DFT results

transition-state theory with Eckart tunneling on ωB97M-V//ωB97X-D3(BJ) predicts that the protonolysis reaction ReF$_6$(g) + N$_2$H$_4$(g) → Re(NH$_2$NH)F$_5$(g) + HF(g) (remark: this method missed its lab check on rates; strong spin-orbit coupling is left out) has a log10(k$_∞$/k$_{coll}$) at 100 °C of -7.9, a log10(k$_∞$/k$_{coll}$) at 200 °C of -7.5, a log10(k$_∞$/k$_{coll}$) at 300 °C of -7.3 and a log10(k$_∞$/k$_{coll}$) at 400 °C of -7.1.